First-principles data

compound	case	functional	remark	isotropic part of the ⁸⁹Y hyperfine tensor [MHz]	anisotropic ⁸⁹Y hyperfine parameter b (A∥ = a + 2b) [MHz]
bixbyite O3Y2	Hf substitutional on Y complexed with a Ca substitutional on Y, charge -1, spin 1/2, on the Y site with 6 O at a mean 2.28 Å and the Y site with 6 O at a mean 2.28 Å, about C1 symmetry, nucleus: Y with 6 O at 2.24 to 2.39 Å, 3.8 Å from the atom with the most spin	DD-PBE0 on HSE06 geometries	hardly checked against measurements for such a metal; the orbital term is left out, and may be large; the isotropic part lacks core polarization	-21.9	-2.68